First-principles data

Compound  System  Theory  Remark  Result
amorphous In-Zn mixed oxide with a molar In-to-Zn ratio of 1:1  O atom (bonded to 2 In and 1 Zn; 3.76 Å from the defect) at interstitial H (charge +1; as a hydroxyl; nearest metals In at 2.3 Å, Zn at 2.5 Å, In at 2.6 Å, In at 2.6 Å and In at 2.9 Å)  r2SCAN  not checked against measurements; a learned potential made the glass; without the cell's charged background, about 0.2 eV higher per unit of positive charge; with the core hole its sign may differ  initial-state O 1s binding energy relative to the average for oxygen in the defect-free film 0.03 eV; initial-state O 1s core-level binding energy shift relative to the same atom in the defect-free structure -0.03 eV
amorphous In-Ga-Zn oxide (In:Ga:Zn = 3:1:1)  O atom (bonded to 1 In and 3 Zn; 2.71 Å from the defect) at interstitial H (charge +1; as a hydroxyl; nearest metals Zn at 2.5 Å, In at 2.7 Å, Zn at 2.7 Å, In at 2.8 Å and Zn at 2.8 Å)  LAK on r2SCAN geometries  such values missed their lab check; a learned potential made the glass  ¹⁷O quadrupole coupling constant (C_Q) 1.97 MHz
free pair of neutral rhodium and mercury atoms  classical trajectories on the repulsive branch of the lowest potential curve found, at the stated c.m. energy  scalar-relativistic PBE0  not checked against measurements  cross section for momentum transfer at an energy of 100 eV 5.54 Å²; cross section for momentum transfer at an energy of 300 eV 3.60 Å²; cross section for momentum transfer at an energy of 1000 eV 2.08 Å²; cross section for momentum transfer at an energy of 3000 eV 1.18 Å²
reaction MoCl5* + Al* → MoCl4* + AlCl* on the Mo(110) surface  -  harmonic transition-state theory on r2SCAN+rVV10//rev-vdW-DF2  the same calculation in rev-vdW-DF2 missed its lab check on barriers; close to its periodic image, so may depend on the cell's size; only an estimate, as no saddle converged; further bonds break past the saddle  log10 k_fwd (s⁻¹ per site, unit coverages) at 200 °C 7.1; log10 k_fwd (s⁻¹ per site, unit coverages) at 300 °C 8.1; log10 k_fwd (s⁻¹ per site, unit coverages) at 400 °C 8.8; log10 of the reverse rate coefficient in s⁻¹ per surface site at 300 °C, for unit coverages of the reacting species -1.2
low-density non-crystalline InGaZnO4 (mass density 4.75 g/cm³)  H atom (neighbours Ga at 1.53 Å (which has 3 O); nearest O at 2.75 and 2.85 Å) at an O vacancy holding one H (charge -1; as H on metal; the missing O was bonded to 1 In, 1 Ga and 1 Zn; nearest metals In at 2.0 Å, Zn at 2.0 Å, Ga at 2.0 Å, Ga at 3.0 Å and Zn at 3.7 Å)  HSE06 on r2SCAN geometries  such values missed their lab check, which had only other elements; a learned potential made the glass; it may ionize in a larger cell; metals trap two of the electrons, and in HSE06 such forms are almost never as stable as charge +1  ²H quadrupole coupling constant C_Q 0.084 MHz; quadrupolar asymmetry 0.06
an O vacancy with added N near the interface of amorphous Al2O3 on amorphous InGa3Zn2O8  1.1 Å into the amorphous InGa3Zn2O8 from interface 1  HSE06  one site in one model; a lower structure may be missing; not checked against measurements  N binding energy with EF at the conduction band edge of a-InGa3Zn2O8 (free-atom reference, positive = bound) 4.50 eV
gas-phase dissociative electron attachment e⁻ + Rh(EtCp)(cod) → Rh(EtCp)⁻ + cod  cod: 1,5-cyclooctadiene  ωB97M-V//ωB97X-D3(BJ)  not checked against measurements  thermochemical threshold at 0 K 2.95 eV
hydroxylated α-cristobalite SiO2(101) with 4.9 single silanols per nm²  reaction O-HfI3* + H2S → O-HfI2(SH)* + HI (co-reactant's ligand exchange; following O-H* + HfI4 → O-HfI3* + HI; the grafted Hf is bonded to one O and one OH of the surface), 1.63 nm² surface cell  transition-state theory on HSE06-D3(BJ)//r2SCAN+rVV10  r2SCAN+rVV10 missed its lab check on barriers; the products lie above the transition state  log k (base 10, s⁻¹) referenced to the adsorbed state, T = 300 °C 3.2; log k (base 10, s⁻¹) referenced to the adsorbed state, T = 400 °C 4.4